TiCl4 adsorbed on bare Ge(111), with adatoms and rest atoms (2×2), coverage 0.60 per nm², reacted: split into TiCl3 (on Ge) and Cl (on Ge), 1 Ti-Cl bond opened by r²SCAN+rVV10 (remark: this method missed its lab check; other products may be lower) -> reactive adsorption energy from the gas (negative if exothermic) -1.03 eV
AlMe2Cl adsorbed on β-Si3N4(0001) with 6.0 Cl and 6.0 NH per nm², coverage 0.67 per nm², reacted: split into AlCH3Cl2 (with Cl from the surface, unbound) and CH3 (on Si), 1 Al-C bond opened by RPBE-D3//r²SCAN+rVV10 (remark: not checked against measurements; counts from the monomer, though the vapour can be largely dimers; other products may be lower) -> reactive adsorption energy from the gas (negative if exothermic) -1.03 eV
atomic O adsorbed on 4H-SiC(0001), with one OH on each top Si atom, coverage 1.02 per nm², reacted: O2H (with OH from the surface, on Si) by rev-vdW-DF2//r²SCAN+rVV10 (remark: not checked against measurements; an idealized termination; other products may be lower) -> reactive adsorption energy from the gas (negative if exothermic) -1.89 eV
Ta(NtBu)(NEt2)3 adsorbed on hydroxylated monoclinic HfO2(-111), with 2.3 terminal OH and 2.3 bridging OH per nm², coverage 0.57 per nm², reacted: TaC16H40N4 (with H from the surface, on O) by HSE06-D3//r²SCAN+rVV10 (remark: not checked against measurements; other products may be lower) -> reactive adsorption energy from the gas (negative if exothermic) -2.04 eV
BuSH adsorbed on W(110), with half a layer of O in threefold hollows (2×1), coverage 0.88 per nm², reacted: split into C4H9S (on W) and H (on W), 1 S-H bond opened by rev-vdW-DF2 (remark: not checked against measurements; other products may be lower) -> reactive adsorption energy from the gas (negative if exothermic) -2.45 eV
atomic O adsorbed on α-cristobalite SiO2(101) with 2.4 OSiMe3 and 2.4 OH per nm², coverage 0.61 per nm², reacted: CH3O (with CH3 from the surface, on Si) by ωB97M-V//r²SCAN+rVV10 (remark: not checked against measurements; one of several forms of this termination; other products may be lower) -> reactive adsorption energy from the gas (negative if exothermic) -5.60 eV
3-hexyne adsorbed on Ru(0001), with a full layer of H in fcc hollows, coverage 0.99 per nm², reacted: C6H11 (with H from the surface, on H and Ru) by rev-vdW-DF2 (remark: not checked against measurements; other products may be lower) -> reactive adsorption energy from the gas (negative if exothermic) -1.38 eV
SiMe2Cl2 adsorbed on bare anatase TiO2(101), coverage 0.86 per nm², reacted: split into SiC2H6Cl (on O and Ti) and Cl (on Ti), 1 Si-Cl bond opened by HSE06-D3//r²SCAN+rVV10 (remark: not checked against measurements; other products may be lower) -> reactive adsorption energy from the gas (negative if exothermic) -1.69 eV